AMSET without the carriers' screening of phonons (r²SCAN's bands fitted to HSE06's, with spin-orbit coupling) predicts that Nb₂BaTe₄ [Pbcm, no. 57] (temperature: 600, bands: hse06, carriers: holes, doping: 19) has an AMSET-calculated hole mobility μh at 600 K of 39 cm²/(V s), an AMSET-calculated p-type mobility at 600 K along the axis with the second-highest mobility of 55 cm²/(V s), a Fröhlich scattering fraction for holes in the impurity-free crystal at 600 K of 94 %, a polar optical phonon scattering rate of holes in the pure crystal at 600 K of 74.4 per ps, a μp from AMSET at 600 K and 10¹⁹ holes/cm³ of 34 cm²/(V s) and a p-type conductivity at p = 10¹⁹ cm⁻³ and 600 K (AMSET) of 54 S/cm. AMSET without the carriers' screening of phonons (r²SCAN's bands fitted to HSE06's, with spin-orbit coupling) predicts that NiCd₂O₄ [P4₁22, no. 91] (temperature: 600, bands: hse06, carriers: holes, doping: 19) has an AMSET-calculated hole mobility μh at 600 K of 1 cm²/(V s), an AMSET-calculated p-type mobility at 600 K along the axis with the second-highest mobility of 1 cm²/(V s), a Fröhlich scattering fraction for holes in the impurity-free crystal at 600 K of 99 %, a polar optical phonon scattering rate of holes in the pure crystal at 600 K of 332.3 per ps, a μp from AMSET at 600 K and 10¹⁹ holes/cm³ of 1 cm²/(V s) and a p-type conductivity at p = 10¹⁹ cm⁻³ and 600 K (AMSET) of 1 S/cm. AMSET without the carriers' screening of phonons (r²SCAN's bands fitted to HSE06's, with spin-orbit coupling) gives ZnCsSb [P6₃/mmc, no. 194] (temperature: 600, bands: hse06, carriers: holes, doping: 19) an AMSET-calculated hole mobility μh at 600 K of 73 cm²/(V s), an AMSET-calculated p-type mobility at 600 K along the axis with the second-highest mobility of 108 cm²/(V s), a Fröhlich scattering fraction for holes in the impurity-free crystal at 600 K of 94 %, a polar optical phonon scattering rate of holes in the pure crystal at 600 K of 101.7 per ps, a μp from AMSET at 600 K and 10¹⁹ holes/cm³ of 58 cm²/(V s) and a p-type conductivity at p = 10¹⁹ cm⁻³ and 600 K (AMSET) of 92 S/cm.